Calculated properties

Formula; Space group; System; Functional; Remark; Result
adsorbed NH3 on Rh(111) with preadsorbed Cl at 4.0 atoms/nm²; -; lateral cell area: 1.01 nm²; rev-vdW-DF2; -; "minimum adsorbate–surface N–Rh distance 2.14 Å; adsorbate N–H bond length 1.02 Å"
gas-phase dissociative ionization e⁻ + GeF4(SMe2) → GeF3(SMe2) + F⁺ + 2 e⁻; -; -; ωB97M-V//ωB97X-D3(BJ); not checked against measurements; thermochemical threshold Eth(0 K) 22.43 eV
alpha-silicon nitride; -; hydrogen atom occupying a nitrogen lattice site (HN), substitutional site 2a, coordination number 3 with Si ligands, mean bond length at the site 1.73 Å; r2SCAN with HSE06 band edges; "a charge may not be stable; such peaks were too low in GaN"; emission peak energy for radiative hole capture in charge state -1 3.19 eV
gaseous Rh(CH3O)Cl2; -; -; ωB97M-V//ωB97X-D3(BJ); -; singlet–triplet gap (ET − ES) 11.8 kJ/mol
bare Cu(111) surface; -; inhibitor layer of 1,2-ethanedithiol (bound by ethanedithiol → C2H5S2* + ½ H2), slab cell with a surface area of 1.48 nm²; rev-vdW-DF2//r2SCAN+rVV10; r2SCAN+rVV10 missed its lab check on layers' densities and losses; "reaction energy per newly adsorbed molecule as the surface density rises from 4 to 4.7 molecules/nm² -1.14 eV; reaction energy per newly adsorbed molecule as the surface density rises from 4.7 to 5.4 molecules/nm² -0.91 eV; reaction energy per newly adsorbed molecule as the surface density rises from 5.4 to 6.1 molecules/nm² -1.28 eV; reaction energy per newly adsorbed molecule as the surface density rises from 6.1 to 6.7 molecules/nm² 1.07 eV"
the gas-phase dissociation Hf(O)H2⁻ → HfH2 + O⁻; -; -; ωB97M-V//ωB97X-D3(BJ); "not checked against measurements; spin-contaminated"; dissociation energy D_0 7.67 eV
Cl on O's site in amorphous In-Ga-Zn oxide (In:Ga:Zn = 2:1:1); -; -; HSE06 hybrid DFT; "a learned potential made the glass; not checked against measurements"; "site-to-site standard deviation of the oxygen vacancy filling energy (from ½Cl2, charge 0 → +1, EF at the conduction band minimum) 0.53 eV; site-to-site standard deviation of the oxygen vacancy filling energy (from ½Cl2, charge +2 → +1, EF at the conduction band minimum) 0.67 eV"
tungsten (W); Im-3m, no. 229; step running along the [1-11] direction on the (110) facet, vicinal (3 2 -1), 6.4 Å terraces, step height 1 ML, no reconstruction, W site with CN = 12 for r_cut = 3.28 Å; DFT (PBEsol); -; "outward displacement from the bulk position normal to the vicinal surface 0.04 Å; average relative bond-length change Δd/d_bulk -0.5 %; centroid of the occupied d-projected DOS with respect to EF -2.65 eV"
amorphous indium gallium zinc oxide with an atomic ratio of In:Ga:Zn = 1:1:2; -; "Zn atom (bonded to 4 O; 3.19 Å from the defect) at an O vacancy holding two H (charge +2; as one H on metal and a hydroxyl; the missing O was bonded to 1 In, 1 Ga and 2 Zn; nearest metals In at 2.0 Å, Zn at 2.2 Å, Zn at 2.4 Å, Ga at 2.6 Å and Zn at 3.5 Å)"; LAK on r2SCAN geometries; "such values missed their lab check; a learned potential made the glass; includes a lasting rearrangement of the glass"; ⁶⁷Zn quadrupole coupling C_Q (eQV_zz/h) -15.2 MHz
monoclinic hafnia; -; silicon–hydrogen complex (Si_Hf–H_i), charge 0, spin 1/2, about C1 symmetry, nucleus: Hf with 7 O at 2.04 to 2.24 Å, 3.37 Å from the atom with the most spin; HSE06 hybrid DFT; "this charge is never the stable one; the isotropic part lacks core polarization"; "smallest-magnitude principal value of the ¹⁷⁷Hf hyperfine tensor 10.6 MHz; intermediate-magnitude principal value of the ¹⁷⁷Hf hyperfine tensor 10.7 MHz; principal component of A(¹⁷⁷Hf) with the largest absolute value 13.3 MHz"
H atom transfer from adsorbed CH3CHCH3 to the Al-terminated Al3Ti(110) surface, leaving CH3CCH3*; -; -; RPBE//rev-vdW-DF2; -; barrier height from the adsorbed reactant to the transition state 1.76 eV
gas-phase electron–CoCl2(OH2) collision process yielding the CoCl(OH2)⁺ fragment ion, a neutral Cl atom and 2 free electrons; -; -; B2GP-PLYP-D3(BJ)//ωB97X-D3(BJ); not checked against measurements; thermochemical threshold Eth(0 K) 11.24 eV